Calculated properties

Crystal; Theory; Remark; Result
P4̄m2 Si₃Ge (112) [diamond structure (110)] covered by P6̄2m TaN (101̄1); r2SCAN+rVV10; this method failed a lab check: work of separation; work of interfacial separation 2.57 J m⁻²
Sc-terminated ScB₂ (0001) with a Ba (110) overlayer; r2SCAN+rVV10; -; "work of separation (WoS) 1.40 J m⁻²; adhesion work (no more than twice the surface energy of the metal) 0.80 J m⁻²; wetting angle θ 0 degrees; vertical distance across the interface 3.38 Å"
P3̄m1 AgScSe₂ (101̄0) covered by I4/mcm CoSn₂ (101); r2SCAN+rVV10; this method failed a lab check: work of separation; work of interfacial separation 0.74 J m⁻²
I4/mcm CuAl2(101) on I-42m Cu2CdSnTe4(103); r2SCAN+rVV10; this method failed a lab check: work of separation; work of interfacial separation 1.24 J m⁻²
Li₂SiO₃ (100) with an Ir (001) overlayer; r2SCAN+rVV10; this method failed a lab check: a work of adhesion's change between two substrates; "work of separation (WoS) 0.79 J m⁻²; adhesion work (no more than twice the surface energy of the metal) 0.79 J m⁻²; wetting angle θ 141 degrees"
P4mm PbTiO₃ (100) covered by P2₁/c Ba₂Bi₂O₅ (101̄); r2SCAN+rVV10; -; "work of interfacial separation 1.33 J m⁻²; minimum distance across the interface d_min 1.84 Å; interface dipole -1.95 eV"
R3̄m BaTiF₆ (112̄0) covered by R3̄m Sb (0001); r2SCAN+rVV10; this method failed a lab check: work of separation; work of interfacial separation 0.20 J m⁻²
F4̄3m ZnS (110) covered by Fm3̄m Al (110); r2SCAN+rVV10; this method failed a lab check: work of separation; work of interfacial separation 0.65 J m⁻²
YVO₄ (110) with a Ga (010) overlayer; r2SCAN+rVV10; this method failed a lab check: a work of adhesion's change between two substrates; "work of separation (WoS) 0.64 J m⁻²; adhesion work (no more than twice the surface energy of the metal) 0.64 J m⁻²; wetting angle θ 121 degrees"
P21/m HfSe3(10-1) on F-43m InP(110); r2SCAN+rVV10; -; "work of interfacial separation 0.60 J m⁻²; minimum distance across the interface d_min 2.31 Å; interface dipole 1.12 eV"
Pm-3m YPt3(111) on P-3m1 Sc2C(0001); r2SCAN+rVV10; -; "work of interfacial separation 3.76 J m⁻²; minimum distance across the interface d_min 2.73 Å; contact potential difference Φ(YPt₃) − Φ(Sc₂C) 0.15 eV"
C2/c Y₂SiO₅ (101̄) covered by R3̄m NaScO₂ (101̄4); r2SCAN+rVV10; -; "work of interfacial separation 0.98 J m⁻²; minimum distance across the interface d_min 2.18 Å; interface dipole -1.40 eV"